First-principles data

H interstitial at Si$_3$N$_4$/polar GaN interfaces, interface 2: Si$_3$N$_4$ on N-face GaN(000-1), distance into amorphous Si$_3$N$_4$: 0.9 Å, coordination at charge +1: 1 N, at charge -1: 1 Si by HSE (remark: one site in one model; one charge is only metastable; this method missed its lab check) -> thermodynamic charge transition level ε(+1/0) referenced to the GaN valence band maximum 4.95 eV, E$_C$ − E$_t$ (+1/0, GaN) -1.73 eV, +1/0 CTL referenced to the VBM of amorphous Si$_3$N$_4$ 4.63 eV, conduction band minimum of amorphous Si$_3$N$_4$ minus the (+1/0) charge transition level -0.19 eV
InGaZnO$_4$ (amorphous, low density, 5.53 g/cm³), O atom (neighbours In at 2.05 Å (which has 5 O), In at 2.11 Å (4 O), In at 2.12 Å (6 O); 3.26 Å from the defect) at an O vacancy (charge +1; the missing O was bonded to 3 In and 1 Ga; nearest metals In at 1.8 Å, Ga at 2.0 Å, In at 2.5 Å, In at 2.6 Å and Zn at 3.2 Å) by LAK on r2SCAN geometries (remark: a learned potential made the glass; this form is never the stable one in HSE06) -> integrated s spin density within the atom's PAW sphere 0.004 electrons, p component of the local spin magnetization in the PAW sphere 0.057 electrons
a-InGaZnO (In:Ga:Zn = 5:1:3), O atom (bonded to 1 In, 1 Ga and 1 Zn at 1.81 to 2.12 Å), no defects, quench #3 by r2SCAN with semicore states (remark: such values missed their lab check; a learned potential made the glass) -> C_Q (e²qQ/h) of ¹⁷O 5.29 MHz
amorphous oxide of In and Zn in the atomic ratio 1:3, Zn atom (neighbours O at 1.91, 2.00, 2.07 and 2.41 Å; H at 1.65 Å; nearest metal Zn at 2.86 Å; 1.65 Å from the defect) at an O vacancy holding one H (charge -1; as H on metal; the missing O was bonded to 4 Zn; nearest metals Zn at 1.3 Å, Zn at 1.7 Å, Zn at 1.7 Å, Zn at 2.8 Å and In at 3.3 Å) by LAK ΔSCF on r2SCAN geometries (remark: not checked against measurements; a learned potential made the glass; it may ionize in a larger cell; metals trap two of the electrons, and in HSE06 such forms are almost never as stable as charge +1; includes a lasting rearrangement of the glass; without the cell's charged background, about 0.2 eV higher per unit of positive charge) -> ΔE$_B$(Zn 2p) with respect to the pristine-film Zn average -0.30 eV
Si (space group Fd-3m), ordered alloy with C on 1 of 32 Si sites, electrically neutral I-43m cell of Si$_{31}$C, shear loading along [11-2] on (111), fully relaxed apart from the imposed shear by RPBE -> shear stress (true) at 21% applied shear strain 7.11 GPa, shear stress (true) at 24.5% applied shear strain 7.50 GPa, shear stress (true) at 28% applied shear strain 7.74 GPa, shear stress (true) at 31.5% applied shear strain 7.58 GPa, shear stress (true) at 35% applied shear strain 7.35 GPa
a-SiO$_2$ slab with 4.1 surface OH per nm², bis(cyclopentadienyl)ruthenium adsorbed on a full inhibitor layer of acetic acid (bound by AcOH + OH* → C2H3O2* + H2O; 3.4 per nm²), less one molecule per cell,, slab cell with a surface area of 1.45 nm² by ωB97M-V//r2SCAN+rVV10 (remark: not checked against measurements; one patch of a glass that a learned potential made; the slab has a lower form) -> adsorption energy for molecular (undissociated) adsorption, negative if favourable -0.70 eV
aqueous equilibrium [Cu(H2O)6]²⁺ + C10H12N2O8⁴⁻ ⇌ [Cu(C10H12N2O8)]²⁻ + 6 H2O, ligand, in any protonation state: ethylenediaminetetraacetate by PBE0-D3(BJ)/SMD//B3LYP-D4 with 12 explicit outer waters (remark: the same calculation in ωB97M-V/SMD missed its lab check; the method's mean absolute error on like measurements is 2.2 log units) -> common logarithm of the equilibrium binding constant at 25 °C 34.7
unsupported (011) nanosheet comprising 6 cationic layers of orthorhombic Pca21-ZrO$_2$, P$_s$ along c, 1 × (OH⁻ on the + face, H⁺ on the − face) adsorbed per cell of area 38 Å² by one-shot HSE06 on r2SCAN+rVV10 orbitals and geometries (remark: not checked against measurements; sensitive to the arrangement of H; the k-mesh can miss a band edge) -> ionisation energy E$_I$ on the P+ side 7.65 eV, ionisation potential at the negatively polarised face 6.63 eV, EA of the positively polarized surface 2.57 eV, E$_{vac}$ − E$_{CBM}$ at the negative polar face 1.54 eV, calculated E$_g$ (counting any surface states) 5.08 eV
B at the coincidence interface of Cu(111) with β-Si3N4(0001), one solute atom per 0.50 nm², matched at 9:1 surface cells, rotated by 0°, Si3N4 strained by -0.3% and -0.3% by RPBE (remark: not checked against measurements; an idealized interface, with no sites tried inside the Si3N4) -> impurity segregation energy at the preferred site with respect to an interstitial position in bulk Cu (negative = exothermic) -0.91 eV
CoCp(CO)2 adsorbed on Co/Si-terminated CoSi2(110) by rev-vdW-DF2 (remark: this method missed its lab check) -> E$_{ad}$ (negative = bound) -1.81 eV, formation energy relative to Co(s), CH$_4$(g), H$_2$O(g) and H$_2$(g) 7.94 eV
rearranged surface-fluorinated wz-ZnO(10-10) slab bearing F, with a further 2 F substituted for each of 2.2 O atoms per nm², A = 1.34 nm² per surface cell by r2SCAN+rVV10 (remark: a rebuilt layer, which a real surface needn't reach) -> n$_{bb}$,broken per simulation cell 6
monoclinic HfO$_2$(001) sandwiched between TaC(001) electrodes, Hf atom (bonded to 4 O at 1.88 to 2.28 Å and 1 Ta at 3.08 Å; 3.0 Å into the monoclinic HfO2(001) from the electrode's outer plane) in a stack by r²SCAN (remark: one small model of the interface) -> Bader partial charge q of hafnium (ground state) 2.05 e, electron gain Δn at the core-hole site (bands within ~1 eV of E$_F$) 0.05
one rhodium atom on an unsupported 1T-HfSe$_2$ monolayer with two selenium vacancies, one on each side, at the closest possible distance, relaxed adsorption geometry by r2SCAN+rVV10 (remark: the spin state depends on the k-mesh) -> Hirshfeld spin population of Rh, N↑ − N↓ 0.01 μB, net spin magnetization 1 μB
reaction Mo(PhEt)2* → Mo(cyclo[C(CHCH3)CHCHCHCHCH])(PhEt)* + H* on Mo(110) precovered with 9.1 H per nm², 1.75 nm² cell, PhEt: ethylbenzene by harmonic transition-state theory on r2SCAN+rVV10//rev-vdW-DF2 (remark: the same calculation in rev-vdW-DF2 missed its lab check on clean surfaces' barriers; may be too fast, as any rise to the separated fragments isn't counted) -> log10 of the rate constant of the forward reaction in s⁻¹ at 200 °C 11.9, log10 of the rate constant of the forward reaction in s⁻¹ at 300 °C 12.1, log10 of the rate constant of the forward reaction in s⁻¹ at 400 °C 12.3
CdTe (space group F-43m), twin lamella three spacings thick on (111), both faces combined, in a supercell with a 57 Å repeat by r²SCAN (remark: not checked against measurements) -> calculated band gap of the perfect crystal 1.173 eV
gaseous SnH2(AsH3), name: (arsine)dihydridotin by binary-encounter-Bethe (BEB) theory on Hartree-Fock orbitals with an ωB97M-V threshold (remark: not checked against measurements) -> electron-impact total ionization cross section (TICS) at 10 eV 0.817 Å², electron-impact total ionization cross section (TICS) at 12 eV 1.87 Å², electron-impact total ionization cross section (TICS) at 15 eV 3.64 Å², electron-impact total ionization cross section (TICS) at 20 eV 6.41 Å², electron-impact total ionization cross section (TICS) at 30 eV 9.45 Å², electron-impact total ionization cross section (TICS) at 50 eV 10.9 Å²
amorphous oxide of In and Ga in the atomic ratio 3:1, Ga atom (with a share of the trapped electrons; neighbours O at 1.83, 1.91 and 1.93 Å; nearest metal In at 2.75 Å; 2.83 Å from the defect) at interstitial H (charge -1; as a hydroxyl; nearest metals In at 2.6 Å, Ga at 2.8 Å, Ga at 2.8 Å, In at 2.9 Å and Ga at 3.0 Å) by r²SCAN (remark: not checked against measurements; a learned potential made the glass; it may ionize in a larger cell; metals trap two of the electrons, and in HSE06 such forms are almost never as stable as charge +1; without the cell's charged background, about 0.2 eV higher per unit of positive charge; with the core hole its sign may differ) -> initial-state Ga 1s core-level binding energy shift relative to the Ga average in the defect-free film 0.20 eV, initial-state Ga 1s core-level binding energy shift relative to the same atom in the defect-free structure -0.14 eV
CCHCH(C)O(ads) → CCHCHC(ads) + O(ads) on the Ir(211) surface by harmonic transition-state theory on optB88-vdW//rev-vdW-DF2 (remark: the same calculation in rev-vdW-DF2 missed its lab check on barriers) -> log10 of the rate constant of the forward reaction in s⁻¹ at 200 °C 9.5, log10 of the rate constant of the forward reaction in s⁻¹ at 300 °C 10.2, log10 of the rate constant of the forward reaction in s⁻¹ at 400 °C 10.7, log10 of the backward rate constant in site⁻¹ s⁻¹ at 300 °C and unit coverages -0.3
CH$_3$CH* → CH$_3$C* + H* on the Si-terminated Mo$_3$Si(110) surface by RPBE//rev-vdW-DF2 (remark: not checked against measurements) -> ΔE$_r$ (each adsorbed species calculated separately) 0.35 eV
a-InGaZnO (In:Ga:Zn = 3:1:2), O atom (bonded to 1 Ga and 3 Zn; 3.32 Å from the defect) at an O vacancy (charge 0; the missing O was bonded to 1 In, 1 Ga and 2 Zn; nearest metals In at 1.4 Å, Zn at 1.8 Å, Zn at 2.6 Å, Ga at 3.0 Å and Ga at 3.6 Å) by LAK on r2SCAN geometries (remark: such values missed their lab check; a learned potential made the glass) -> C_Q (e²qQ/h) of ¹⁷O -2.29 MHz
wurtzite GaN (space group P63mc), vacancy of Ga next to a vacancy of N, net spin 1 μB at charge -1 and 0 μB at charge -2 by DD-r2SCAN (remark: from an extrapolated curve; such barriers missed their lab check, and real ones can be far lower) -> classical hole capture barrier at charge -2 from the configuration coordinate diagram 1.24 eV
bare RuAl(110) following chlorine adsorption, 12.0 × 10¹⁴ cm⁻² Cl added, A = 1.00 nm² per surface cell by r2SCAN+rVV10 (remark: a rebuilt layer, which a real surface needn't reach; r2SCAN+rVV10's magnetism here may be an artefact) -> mean Bader charge on the unmodified surface, lifted Al bonded to 4 added Cl 1.72 e, average Bader charge after modification on lifted surface Al bonded to 4 added Cl 2.47 e
amorphous oxide of In and Ga in the atomic ratio 1:5, Ga atom (bonded to 4 O; 3.86 Å from the defect) at interstitial H (charge +1; as a hydroxyl; nearest metals In at 2.4 Å, Ga at 2.5 Å, In at 2.6 Å, Ga at 3.0 Å and Ga at 3.4 Å) by HSE06 on r2SCAN geometries (remark: such values missed their lab check; a learned potential made the glass) -> ⁷¹Ga C_Q -14.1 MHz
substitutional Cl on the Sc site at the Al$_3$Sc(111)/Ti(0001) coincidence interface, 0.87 nm² of interface per solute atom, supercell with 1:4 surface cells, rotation angle 0°, in-plane strains in Ti of -1.6% and -1.6% by r²SCAN (remark: not checked against measurements; an idealized interface, with no sites tried inside the Ti; the conductor would break within itself first) -> E$_{seg}$^FS, substitutional solute from bulk Al$_3$Sc to the Al$_3$Sc fracture surface (negative = bound) -3.28 eV
Ge$_4$Se$_3$S (space group P-1), Cr$_{i}$ defect, alloy with an ordered atomic arrangement by r2SCAN+rVV10 (remark: a lower state may be missing) -> unpaired-spin count for q = +3 3, unpaired-spin count for q = +2 4, unpaired-spin count for q = +1 5, unpaired-spin count for q = 0 4, on-site magnetic moment of Cr in the +3 charge state, integrated over the PAW sphere 2.88 μB, on-site magnetic moment of Cr in the +2 charge state, integrated over the PAW sphere 3.22 μB
clean beta-phase Mo$_2$N(001) substrate after TiCl$_4$ adsorption, not dissociated, surface concentration 0.69E14 cm-2 by vdW-DF2 (remark: the same calculation in r2SCAN+rVV10 missed its lab check; the surface is metastable, as it has a lower form) -> energy of adsorption, negative when adsorption is favorable -3.12 eV
bare (0001) surface of α-Al$_2$O$_3$, reaction Al(dmae)3* + 3 H* (on O) → Al vacancy holding 3 H + Al(dmae)3(g) (dmae = 2-dimethylaminoethoxide) at a top Al atom (originally bonded to 3 O), A = 1.37 nm² per surface cell by HSE06-D3(BJ)//r2SCAN+rVV10 (remark: not checked against measurements; a state may be metastable; crowded by its periodic images) -> desorption energy of the etching product 6.86 eV
WC (space group P-6m2), free-standing 0.43 nm thick (0001) film, 3-atomic-layer slab with two W-terminated surfaces by r²SCAN -> density of states at the Fermi level 0.180 states/(eV atom)
indium-doped wurtzite Al$_{0.75}$Sc$_{0.25}$N (2.08% of cation sites), zero stress, one Al$_{35}$Sc$_{12}$InN$_{48}$ special quasirandom structure (SQS) by GGA-PBEsol -> v$_L$ along c at constant D 8.90 km s⁻¹
isolated neutral Ti–Se diatomic system, zero of energy at infinitely separated atoms, lowest electronic state obtained by scalar-relativistic ωB97M-V (remark: not checked against measurements) -> two-body interaction energy at 1.2 Å separation 47.12 eV, two-body interaction energy at 1.3 Å separation 30.55 eV, two-body interaction energy at 1.4 Å separation 18.77 eV, two-body interaction energy at 1.5 Å separation 10.64 eV, two-body interaction energy at 1.6 Å separation 5.242 eV, two-body interaction energy at 1.8 Å separation -0.686 eV
reaction tmeda* → CH3N(CH3)CH2CHN(CH3)CH3* + H* on Si-terminated NiSi2(111), tmeda: tetramethylethylenediamine by RPBE//rev-vdW-DF2 (remark: the barrier may be too low, as DFT didn't follow the whole path) -> E$_{TS}$ − E(gas-phase reactant) 1.43 eV
interstitial hydrogen in amorphous indium gallium zinc oxide (In:Ga:Zn = 1:4:1), In–H configuration (1.75 Å), 2.40 Å between H and the closest O, charge state q = -1 by r²SCAN (remark: a learned potential made the glass; this method's wavenumbers just missed their lab check) -> highest harmonic vibrational frequency of H 1732 cm⁻¹, Bader charge of the hydrogen atom -0.40 e